Compound & Space group & System & measured & Theory & Result \\
\hline
Hf$_3$In & #221 & - & - & r²SCAN & elastic constant (C11) 170 GPa; elastic constant (C12) 79.6 GPa; elastic constant (C44) 87.5 GPa \\
Au$_4$Sc$_5$Sn & #123 & - & - & r²SCAN & absorption of a small sphere in water (400 to 700 nm) 23 μm²/μm³; absorption of a small sphere in water (700 to 1350 nm) 7.6 μm²/μm³ \\
Ba$_6$Pt$_3$Sb & #11 & - & - & r²SCAN & states at the Fermi level per eV per atom of its element (Ba 5d) 0.52; states at the Fermi level per eV per atom of its element (Pt 5d) 0.045; states at the Fermi level per eV per atom of its element (Sb 5s) 0.025; states at the Fermi level per eV per atom of its element (Sb 5p) 0.19 \\
OsAl & Pm-3m & - & band gap 0 eV (a metal, no gap) & r²SCAN & calculated band gap with spin-orbit coupling 0.00 eV \\
K4ZrO4 & P-1 & - & - & HSE & calculated band gap 4.4 eV \\
Br$_5$ClRb$_2$Tc & #107 & - & - & r2SCAN+rVV10 & largest spin moment within a sphere 2.08 μB \\
Ta4Nb5Ru & P4/mmm & - & - & r²SCAN & permittivity at 633 nm (ε1) -8.0; permittivity at 633 nm (ε2) 21 \\
Mn$_4$PdTa$_5$ & #123 & - & - & r²SCAN & states at the Fermi level per eV per atom of its element (Ta 5d) 0.31; states at the Fermi level per eV per atom of its element (Mn 3d) 0.23; states at the Fermi level per eV per atom of its element (Pd 4d) 0.25 \\
CaCoRhSi$_2$ & #119 & - & - & r²SCAN & interband ε2 (3 eV) 13; interband ε2 (5 eV) 6.1 \\
Au$_2$In$_2$Rb & #12 & - & - & r²SCAN & states at Fermi level with spin-orbit coupling 0.33 per eV per atom \\
Se$_4$Ta$_2$Te$_2$V & #156 & - & - & r2SCAN+rVV10 & site moments (V) 1.16 μB \\
Ga$_2$Ir$_2$Mg & #127 & 193Ir Mössbauer spectrum & - & r²SCAN & isomer shift against Ir metal (Ir) -0.39 mm/s \\
Cs$_3$MoSe$_3$ & #12 & - & - & r2SCAN+rVV10 shifted to the HSE06 gap & calculated onset above band gap 0.17 eV; onset of direct absorption at 10 per μm 1.88 eV; direct absorption at 589 nm 3.6 per μm; efficiency of an ideal solar cell 0.5 μm thick by direct absorption 21.4 % \\
Br$_3$ClMnRb$_2$ & #40 & - & - & HSE & calculated band gap 4.9 eV \\
IrZn$_6$ & #225 & 193Ir Mössbauer spectrum & - & r²SCAN & isomer shift against Ir metal (Ir) -1.15 mm/s; quadrupole splitting (Ir) 0.00 mm/s \\
Bi$_3$MnRh & #65 & - & - & r2SCAN+rVV10 & elastic constant (C44) 4.7 GPa; elastic constant (C55) 18.1 GPa; elastic constant (C66) 7.0 GPa \\
C$_7$H$_5$ClN$_2$O$_3$ & #14 & - & - & HSE & calculated least direct gap 3.55 eV; calculated band gap with spin-orbit coupling 3.55 eV \\
BRh$_3$U & #221 & - & - & r²SCAN & nearest neighbours (Rh–B) 2.10 Å; nearest neighbours (U–Rh) 2.97 Å \\
F$_6$NaRbSn & #163 & - & - & r²SCAN & electrons per atom (filled shells, Rb 4p) 6.0; band centre from the valence band top (filled shells, Rb 4p) -5.86 eV; electrons per atom (filled shells, Sn 5s) 0.5; band centre from the valence band top (filled shells, Sn 5s) -4.57 eV; electrons per atom (filled shells, Sn 5p) 0.7; band centre from the valence band top (filled shells, Sn 5p) -2.36 eV \\
C$_{10}$H$_{11}$N$_3$O$_2$ & #2 & - & - & r2SCAN+rVV10 shifted to the HSE06 gap & calculated onset above band gap 0.21 eV; onset of direct absorption at 10 per μm 2.26 eV; direct absorption at 589 nm 0.00 per μm; efficiency of an ideal solar cell 0.5 μm thick by direct absorption 11.9 % \\
CuGa$_4$Pd$_3$ & #146 & - & - & r²SCAN & colour CIELAB (L*) 83; colour CIELAB (a*) -4; colour CIELAB (b*) 6; colour CIELAB (C*) 7 \\
O$_5$Ta$_2$ & #51 & - & - & r2SCAN with spin–orbit coupling & valence spin splitting 0.00 meV; valence spin splitting coefficient α 0.00 eV Å; conduction spin splitting 0.00 meV; conduction spin splitting coefficient α 0.00 eV Å \\
C$_{18}$H$_{12}$BrNO$_3$ & #1 & - & - & r²SCAN & r2SCAN gap without the coupling 2.30 eV \\
Cr$_3$IrN & #221 & - & - & r²SCAN & bulk modulus 194 GPa \\